First-principles data

| compound | space group | system | method | calculated smallest direct gap [eV] |
|---|---|---|---|---|
| ZnLu2O4 | Fd-3m | - | r²SCAN | 2.842 |
| zinc-blende BeS | F-43m | +2% uniaxial strain along [110], other dimensions held | HSE12s | 6.689 |